Computed values

- Si(111), with one H on each top Si atom, etch step (*Si)SiH2(OH) + HCl(g) → *SiH + SiH2Cl(OH)(g) (HCl breaking the last Si-Si back bond), 1.15 nm² cell: r²SCAN+rVV10 Si-Cl distance at the transition state (a bond that the reaction forms) 2.66 Å, Si-H distance at the transition state (a bond that the reaction forms) 1.76 Å, scissile Cl–H bond length in the transition structure 1.78 Å, TS bond distance of the Si–Si bond cleaved in the reaction 2.68 Å, ν_imag(TS) (lower bound) 638 1/cm
- single-silanol-terminated (101) surface of α-cristobalite SiO2 with a hydroxyl density of 4.9 nm⁻², etch step (*O)3Si(NH2) + HCl(g) → (*O)2SiCl(NH2) + *OH (HCl breaking the Si-O back bond), 1.63 nm² supercell: r²SCAN+rVV10 Si-Cl distance at the transition state (a bond that the reaction forms) 2.16 Å, O-H distance at the transition state (a bond that the reaction forms) 0.97 Å, scissile Cl–H bond length in the transition structure 2.10 Å, scissile Si–O bond length in the transition structure 2.26 Å